r2SCAN predicts that Lu2 S1 (P4/nmm, tetragonal) has an energy of formation of -1.42 eV per atom. PET-MAD-S 1.6 (machine-learned potential) gives Ba2 Cu3 S5 (Cmmm, orthorhombic) (remark: without LO-TO splitting) a top optical phonon of 357 cm⁻¹. r2SCAN predicts that Ba1 Sc1 Si1 (P4/nmm, tetragonal) has a resistivity from phonons at 300 K (in the basal plane) of 91.53 μΩ cm, a resistivity from phonons at 300 K (along c) of 79.54 μΩ cm, an electron-phonon coupling constant λ of 0.645 and an electrons' mean free path at 300 K of 2.796 nm. LDA gives F2 Se1 Sr2 (I4/mmm, tetragonal) an elastic constant C33 of 110.0 GPa, an elastic constant C44 of 20.72 GPa, a Poisson's ratio (Hill average) of 0.294, a longitudinal speed of sound in a polycrystal of 4.501 km/s, a transverse speed of sound in a polycrystal of 2.431 km/s and an elastic Debye temperature of 300.1 K.